Computed values

the reaction Ta(NH3)Cp(CO)* → Ta(NH2)Cp(CO)* + H* on N-terminated ε-TaN(10-11) | harmonic transition-state theory on r2SCAN+rVV10//rev-vdW-DF2 (remark: the same calculation in rev-vdW-DF2 missed its lab check on barriers; the barrier may be far too high, as the path may not begin at the reactant's lowest pose) | log10 of the forward rate constant in s⁻¹ (200 °C) 3.1 | log10 of the forward rate constant in s⁻¹ (300 °C) 4.9 | log10 of the forward rate constant in s⁻¹ (400 °C) 6.2 | log10 of the backward rate constant in s⁻¹ (300 °C, per site at unit coverages) -8.5
SiBr2I* → SiBrI* + Br* on the Si-terminated Mo5Si3(110) surface | harmonic transition-state theory on RPBE//rev-vdW-DF2 (remark: the saddle has no imaginary mode on a rigid slab) | log10 of the forward rate constant in s⁻¹ (200 °C) 13.0 | log10 of the forward rate constant in s⁻¹ (300 °C) 13.1 | log10 of the forward rate constant in s⁻¹ (400 °C) 13.1 | log10 of the backward rate constant in s⁻¹ (300 °C, per site at unit coverages) 1.8
Al(C2H5)F2* → Al(C2H5)F* + F* on the Al-terminated Al3Ti(110) surface | harmonic transition-state theory on rev-vdW-DF2 (remark: this method missed its lab check on barriers) | log10 of the forward rate constant in s⁻¹ (200 °C) 7.0 | log10 of the forward rate constant in s⁻¹ (300 °C) 8.1 | log10 of the forward rate constant in s⁻¹ (400 °C) 8.9 | log10 of the backward rate constant in s⁻¹ (300 °C, per site at unit coverages) 11.7 | log10 of the reaction probability per collision from the gas (300 °C) 0.0
reaction SiH3SiH* → SiH3* + SiH* on Si/Ti-terminated C54-TiSi2(131) (axes a < b < c) | harmonic transition-state theory on r2SCAN+rVV10//rev-vdW-DF2 (remark: the same calculation in rev-vdW-DF2 missed its lab check on barriers; an adsorbate has partly split) | log10 of the forward rate constant in s⁻¹ (200 °C) 11.8 | log10 of the forward rate constant in s⁻¹ (300 °C) 11.9 | log10 of the forward rate constant in s⁻¹ (400 °C) 12.0